Computed values

triiron boride in No. 62, (010) in-plane biaxial strain of -1% by HISS -> theoretical VBM–CBM gap 0.00 eV
Fe3GeO4 in No. 121, at the lattice parameters of Cu3GeO4 by HSEsol -> magnetic moment 1.31 Bohr magnetons per atom
Pd2Ti in No. 139, P = 5 GPa by r2SCAN meta-GGA -> atomic volume 14.9 Å^3/atom
MgLa4Ag2Zn in R-3m, -0.5% uniaxial strain along [0001] by PET-OMat-S (machine-learned potential) -> atomic volume 28.5 Å^3/atom